Ga6AlP6Sb [R3m] by rSCAN (remark: doubtful: it includes the strain energy of another functional's geometry) -> formation energy -0.47 eV per atom
Ni2CuAuS8 [C2/m] by r2SCAN+rVV10 -> formation energy -0.28 eV per atom